Simulation summary

With hybrid DFT (HSE06), we obtain for Co at the Ga position (CoGa) in corundum-type gallium oxide (remark: this charge state isn't settled) a d_min(Co–O), q = +4 of 1.76 angstrom, a magnitude of the Co displacement from its lattice site for defect charge +4 of 0.36 angstrom, a d_min(Co–O), q = +1 of 1.86 angstrom, a magnitude of the Co displacement from its lattice site for defect charge +1 of 0.15 angstrom, a d_min(Co–O), q = 0 of 1.93 angstrom and a magnitude of the Co displacement from its lattice site for defect charge 0 of 0.15 angstrom. With hybrid DFT (HSE06), we obtain for Co at the Hf position (CoHf) in ordered Hf0.5Zr0.5O2 in #2 (ordered alloy) a d_min(Co–O), q = +3 of 1.69 angstrom, a magnitude of the Co displacement from its lattice site for defect charge +3 of 0.77 angstrom, a d_min(Co–O), q = +2 of 1.77 angstrom, a magnitude of the Co displacement from its lattice site for defect charge +2 of 0.65 angstrom, a d_min(Co–O), q = -1 of 1.91 angstrom and a magnitude of the Co displacement from its lattice site for defect charge -1 of 0.18 angstrom.